Simulation summary

According to r²SCAN with HSE06 band edges, a Pb self-interstitial (Pb_i) in Ti3PbO7 in P2_1/m (at the defect's most favorable μ limit) (remark: further charges may be stable) has a formation energy at the VBM for charge state +4 of -3.25 eV and a formation energy at the VBM for charge state +2 of -1.08 eV.

According to r²SCAN with HSE06 band edges, a F-on-O antisite (FO) in AuOF in R-3 (Δμ from equilibrium with the host's decomposition products) has a formation energy at the VBM for charge state +1 of -0.45 eV.

At the r²SCAN with HSE06 band edges level, an Al atom occupying a Hf lattice site (AlHf) in ZrHf7O16 in P-1 (2i site, fractional coordinates 0.33, 0.09, 0.97, growth regime where this defect forms most readily) shows a formation energy at the VBM for charge state 0 of 2.62 eV and a formation energy at the VBM for charge state -1 of 3.74 eV.

According to r²SCAN with HSE06 band edges, an In-on-Ag antisite (InAg) in W2InAgO8 in P2/c (at the defect's most favorable μ limit) (remark: further charges may be stable) has a formation energy at the VBM for charge state +1 of -0.21 eV.

According to r²SCAN with HSE06 band edges, substitutional Sb (SbSi) in open-framework Si (Si24) (at (0, 0.24, 0.05), Wyckoff 8f, defect E_form minimized over allowed chemical potentials) (remark: further charges may be stable) has a formation energy at the VBM for charge state +1 of 0.28 eV and a formation energy at the VBM for charge state 0 of 1.28 eV.

At the r²SCAN+rVV10 with HSE06 band edges level, a Gd atom occupying a Cd lattice site (GdCd) in CdCu2SiTe2Se2 in Fmm2 (at the defect's most favorable μ limit) shows a formation energy at the VBM for charge state +1 of 0.93 eV, a formation energy at the VBM for charge state 0 of 2.09 eV and a formation energy at the VBM for charge state -1 of 3.67 eV.

According to r²SCAN with HSE06 band edges, an Al atom occupying a Ti lattice site (AlTi) in TiGe2O6 in C2/c (at the defect's most favorable μ limit) has a formation energy at the VBM for charge state 0 of 1.85 eV.

According to r²SCAN+rVV10 with HSE06 band edges, a Gd atom occupying a Sb lattice site (GdSb) in ScSbSe3 in P2_1/m (at the defect's most favorable μ limit) has a formation energy at the VBM for charge state 0 of 0.29 eV.

According to r²SCAN with HSE06 band edges, a vanadium atom occupying a Zr lattice site in ZrSr6O8 in Fm-3m (at the defect's most favorable μ limit) has a formation energy at the VBM for charge state +1 of -1.69 eV, a formation energy at the VBM for charge state 0 of 1.22 eV, a formation energy at the VBM for charge state -1 of 4.99 eV and a formation energy at the VBM for charge state -2 of 9.80 eV.

According to r²SCAN with HSE06 band edges, a W atom occupying a Ta lattice site (WTa) in M'-TaLuO4 in P2/c (at the defect's most favorable μ limit) has a formation energy at the VBM for charge state +1 of -3.49 eV, a formation energy at the VBM for charge state 0 of 0.47 eV and a formation energy at the VBM for charge state -1 of 5.26 eV.

At the r²SCAN with HSE06 band edges level, an O self-interstitial (O_i) in Li3SbO4 in P2/c (at the defect's most favorable μ limit) (remark: further charges may be stable) shows a formation energy at the VBM for charge state +1 of 1.24 eV.

At the r²SCAN+rVV10 with HSE06 band edges level, an O-on-N antisite (ON) in C12H16CaK2N12O16 in C2/m (4g site (0, 0.15, 0), chemical potentials set by the decomposition products) shows a formation energy at the VBM for charge state +1 of -1.51 eV.

At the r²SCAN with HSE06 band edges level, S on O's site in InSiO3 in P-31m (in the growth that favours it most) (remark: further charges may be stable) shows a formation energy at the VBM for charge state +1 of 0.50 eV.

According to r²SCAN with HSE06 band edges, a W atom occupying a Bi lattice site (WBi) in ScBiSr2O6 in P2_1/c (at the defect's most favorable μ limit) has a formation energy at the VBM for charge state +1 of -2.75 eV.

According to r²SCAN with HSE06 band edges, an O self-interstitial (O_i) in wolframite-type TaScO4 (at the defect's most favorable μ limit) has a formation energy at the VBM for charge state +3 of 0.28 eV.

According to r²SCAN with HSE06 band edges, a Mn atom occupying a Cu lattice site (MnCu) in In2Cu2TeS3 in C2 (at the defect's most favorable μ limit) (remark: further charges may be stable) has a formation energy at the VBM for charge state +1 of -0.32 eV.